Calculated properties

Compound & Case & Functional & Remark & Enthalpy at 298 K relative to the separated reactants [kJ/mol] \\
\hline
reactant complex of the gas-phase protolysis Ru(Me-amd)2(CO)2 + CH3CH(CH3)OH → Ru(CH3CH(CH3)O)(Me-amd)(CO)2 + HMe-amd & singlet; HMe-amd: N,N'-dimethylacetamidine, Me-amd: N,N'-dimethylacetamidinate & r²SCAN-D4//ωB97X-D3(BJ) & not checked against measurements & -32.3 \\
the product complex of the gas-phase protolysis RuH(O)F3 + H2 → RuH2(O)F2 + HF & singlet & PBE0-D3(BJ)//ωB97X-D3(BJ) & not checked against measurements; a species has a lower, rearranged form & -78.6 \\
prereaction complex for the ligand exchange WH(O)Cl$_3$(g) + AlH$_3$(g) → WH$_2$(O)Cl$_2$(g) + AlH$_2$Cl(g) & multiplicity: singlet & r²SCAN-D4//ωB97X-D3(BJ) & not checked against measurements & -116.9 \\
the product complex of the gas-phase protolysis Zr(N(CH3)2)4 + N2H4 → Zr(N(CH3)2)3(NH2NH) + HN(CH3)2 & singlet & ωB97M-V//ωB97X-D3(BJ) & not checked against measurements & -91.6 \\
gas-phase WH$_3$Cl$_2$ + AlH$_3$ ligand-exchange product complex before dissociation into WH$_4$Cl and AlH$_2$Cl & doublet state & PW6B95-D3(BJ)//ωB97X-D3(BJ) & not checked against measurements; strong spin-orbit coupling is left out & -197.1 \\
prereactive complex in the gas-phase abstraction reaction of Cl atoms with Nb(CH$_3$O)$_5$ forming Nb(CH$_3$O)$_4$(HCHO) and HCl & doublet state & PBE0-D3(BJ)//ωB97X-D3(BJ) & not checked against measurements & -93.8 \\
prereaction complex for the ligand exchange SiH$_3$I(g) + AlH$_3$(g) → SiH$_4$(g) + AlH$_2$I(g) & multiplicity: singlet & PBE0-D3(BJ)//ωB97X-D3(BJ) & not checked against measurements & -38.7 \\
product complex of the gas-phase protolysis PtF$_6$ + (CH$_3$)$_3$CNH$_2$ → Pt((CH$_3$)$_3$CNH)F$_5$ + HF & in the S = 1 spin state & PW6B95-D3(BJ)//ωB97X-D3(BJ) & not checked against measurements; strong spin-orbit coupling is left out & -290.6 \\
product complex of the gas-phase ligand exchange MoOCl4 + Al(N(CH3)2)3 → MoO(N(CH3)2)Cl3 + Al(N(CH3)2)2Cl & multiplicity: singlet & PBE0-D3(BJ)//ωB97X-D3(BJ) & not checked against measurements & -97.9 \\
an intermediate of the gas-phase ligand exchange WH3F3 + AlH3 → WH4F2 + AlH2F & singlet, with both the old and the new bonds & r²SCAN-D4//ωB97X-D3(BJ) & not checked against measurements & -173.8 \\
product complex of the gas-phase protolysis TaCp(CO)4 + HBr → TaBr(CO)4 + CpH & multiplicity: singlet & ωB97M-V//ωB97X-D3(BJ) & not checked against measurements & 35.9 \\
reactant complex of the gas-phase abstraction Al(CH3CH(CH3)O)(CH3)2 + NH2 → Al(CH3C(CH3)O)(CH3)2 + NH3 & doublet state & PW6B95-D3(BJ)//ωB97X-D3(BJ) & not checked against measurements & -124.8 \\